Simulation summary

When EuInF5 (P212121) is calculated with PBE+U, the largest on-site spin moment is 6.740 μB.

We ran HSE on Na2NiTiO4 (P2/m) and found that its largest on-site spin moment is 1.694 μB.

We ran r²SCAN on Cd2NbVO7 (Ima2) and found that its largest on-site spin moment is 0.000 μB.

We ran PBE+U on Cs2Rb3Fe3O6 (I-42d) and found that its largest on-site spin moment is 4.110 μB.

We ran r²SCAN on Sr2MnB2O6 (P21/c) and found that its largest on-site spin moment is 4.550 μB.

When K2Mn2O3 (P21/c) is calculated with PBE+U, the largest on-site spin moment is 4.500 μB.

We ran GGA-PBEsol on Hf2TiVO8 (Cm) (under biaxial strain of +2% in the (100) plane) and found that its largest on-site spin moment is 0.716 μB, its E_strain is 8.110 meV/atom and its mean in-plane stress σ∥ (positive = tensile) is 4.937 GPa.

We ran PBE+U on V4Ni3AgO12 (C2/m) and found that its largest on-site spin moment is 1.760 μB.

When La2Fe2In (P4/mbm) is calculated with GGA-PBE, the largest on-site spin moment is 2.090 μB.

We ran GGA-PBEsol on LaPrCl6 (P-6) and found that its largest on-site spin moment is 1.914 μB.

We ran PBE+U on ZnMnSeS (P3m1) (under biaxial strain of +1.6% in the (0001) plane) and found that its largest on-site spin moment is 4.588 μB.

When Li2MnF6 (P42/mnm) (-0.8% biaxial strain in the (001) plane) is calculated with GGA-PBEsol, the largest on-site spin moment is 2.699 μB, the E_strain is 0.894 meV/atom and the mean in-plane stress σ∥ (positive = tensile) is -1.019 GPa.

Experimentally, unstrained Cr2O3 (corundum, R-3c) has an ordered moment of 2.76 μB (for Cr). When α-chromium sesquioxide (+2% (10-10) biaxial strain, out-of-plane dimension fixed) is calculated with r2SCAN+rVV10, the largest on-site spin moment is 2.822 μB.

When Lu6Ni8Zn15 (Fm-3m) is calculated with GGA-PBE, the largest on-site spin moment is 0.000 μB.

When HfNi12Ga3 (P4/mmm) is calculated with GGA-PBE, the largest on-site spin moment is 0.007 μB.

When GdTaP2Cl2 (R-3m) is calculated with GGA-PBE, the largest on-site spin moment is 6.859 μB.